DFT results

perovskite SrTiO3 with 5 Sr replaced by Ca in a supercell of 8 formula units, unstressed Pm structure, one quasi-random configuration, a ≤ b ≤ c in pseudocubic notation by PBEsol (remark: the same calculation in PBEsol on the r2SCAN+rVV10 structure missed its lab check) → optical permittivity along a 6.22, optical permittivity along b 6.06, optical permittivity along c 6.14
anatase TiO2 supercell of 8 formula units with 2 Ti replaced by Ba and 2 O vacancies, space group P-1, lowest-energy configuration sampled, fully relaxed at zero pressure, a ≤ b in the parent anatase frame by LDA (remark: the same calculation in PBEsol on the r2SCAN+rVV10 structure missed its lab check; the anatase cell is probably only metastable) → optical permittivity along a 4.87, optical permittivity along b 4.46, optical permittivity along c 4.96
rutile TiO2 with 1 Zr for Ti in 8 formula units, (110) film at -2% biaxial strain, space group Imm2, the ideal rutile cell's axes a ≤ b by LDA (remark: the same calculation in PBEsol on the r2SCAN+rVV10 structure missed its lab check; for one orientation of the dopants) → optical permittivity along a 6.91, optical permittivity along b 6.91, optical permittivity along c 8.13
anatase TiO2:Y,F (1 Y replacing Ti, 1 F replacing O, 16-formula-unit cell), most stable configuration found, fully relaxed, Pm symmetry, ideal anatase axes, a ≤ b by PBEsol on r²SCAN+rVV10 geometries (remark: this method missed its lab check) → optical permittivity along a 6.30, optical permittivity along b 6.49, optical permittivity along c 5.94
Zr-doped rutile TiO2 (5 Zr replacing Ti in 8 formula units), single SQS, zero stress, space group Imm2, ideal rutile axes with a ≤ b by PBEsol on r²SCAN+rVV10 geometries (remark: this method missed its lab check) → optical permittivity along a 5.53, optical permittivity along b 5.53, optical permittivity along c 6.44
Ruddlesden-Popper Sr3Ti2O7, (001) film at -0.5% biaxial strain, space group I4/mmm, the ideal Ruddlesden-Popper cell's axes a ≤ b by LDA (remark: the same calculation in PBEsol on the r2SCAN+rVV10 structure missed its lab check) → optical permittivity along a 5.57, optical permittivity along b 5.57, optical permittivity along c 5.27
rutile-type TiO2 with 1 substitutional Mg on the Ti sublattice and 1 vacancy on the O sublattice per 8-formula-unit cell, lowest-energy configuration found, (110) film epitaxially strained to IrO2, space group Cm, axes of the ideal rutile cell with a ≤ b by PBEsol on r²SCAN+rVV10 geometries (remark: this method missed its lab check; for one orientation of the dopants) → optical permittivity along a 6.26, optical permittivity along b 6.26, optical permittivity along c 6.60
TiO2 in its rutile form, Cm phase, epitaxially strained in the (111) plane to match IrO2, ideal rutile parent axes ordered a ≤ b by PBEsol (remark: the same calculation in PBEsol on the r2SCAN+rVV10 structure missed its lab check; its symmetry isn't settled) → optical permittivity along a 7.10, optical permittivity along b 7.10, optical permittivity along c 8.48
Zr-doped rutile TiO2 (1 Zr replacing Ti in 8 formula units), (101) film coherently strained to IrO2, space group P-1, ideal rutile axes by PBEsol on r²SCAN+rVV10 geometries (remark: this method missed its lab check; for one orientation of the dopants) → optical permittivity along a 7.16, optical permittivity along b 6.88, optical permittivity along c 8.17
TiO2 in its anatase form, (001) film coherently strained by +2% in plane, I41/amd, crystal frame of undistorted anatase with a ≤ b by PBEsol (remark: the same calculation in PBEsol on the r2SCAN+rVV10 structure missed its lab check) → optical permittivity along a 6.89, optical permittivity along b 6.89, optical permittivity along c 6.42
rutile-type TiO2 with 1 substitutional Sc on the Ti sublattice and 1 interstitial Li per 8-formula-unit cell, lowest-energy configuration found, relaxed to zero stress, space group P1, parent rutile axes with a ≤ b by PBEsol on r²SCAN+rVV10 geometries (remark: this method missed its lab check) → optical permittivity along a 6.30, optical permittivity along b 6.54, optical permittivity along c 7.62
Sr3Ti2O7 in the Ruddlesden-Popper structure, (001) film clamped to the lattice of SrVO3, space group Ccce, the ideal Ruddlesden-Popper cell's axes a ≤ b by PBEsol (remark: the same calculation in PBEsol on the r2SCAN+rVV10 structure missed its lab check) → optical permittivity along a 5.59, optical permittivity along b 5.59, optical permittivity along c 5.21
anatase TiO2 with 1 Y for Ti and 1 interstitial H in 16 formula units, lowest arrangement found, stress-free, space group Pm, the ideal anatase cell's axes a ≤ b by LDA (remark: the same calculation in PBEsol on the r2SCAN+rVV10 structure missed its lab check; its symmetry isn't settled) → optical permittivity along a 6.43, optical permittivity along b 6.60, optical permittivity along c 5.98
Ge-doped rutile TiO2 (1 Ge replacing Ti in 8 formula units), (110) epilayer with -2% strain along both in-plane directions, space group C2/m, axes as in undistorted rutile, ordered a ≤ b by PBEsol (remark: the same calculation in PBEsol on the r2SCAN+rVV10 structure missed its lab check; for one orientation of the dopants) → optical permittivity along a 6.45, optical permittivity along b 6.45, optical permittivity along c 7.77
rock-salt-structured MgO with Mg-site Be substitution (1 in 16 f.u.), (001) film clamped to the lattice of TiN, space group Cm, pseudocubic axes a ≤ b by LDA (remark: the same calculation in PBEsol on the r2SCAN+rVV10 structure missed its lab check) → optical permittivity along a 3.15, optical permittivity along b 3.15, optical permittivity along c 3.13
anatase TiO2 supercell of 8 formula units with 4 Ti replaced by Sc and 2 O vacancies, space group C2/m, lowest-energy configuration sampled, fully relaxed at zero pressure, a ≤ b in the parent anatase frame by LDA (remark: the same calculation in PBEsol on the r2SCAN+rVV10 structure missed its lab check; the anatase cell is partly reconstructed) → optical permittivity along a 4.55, optical permittivity along b 4.70, optical permittivity along c 4.85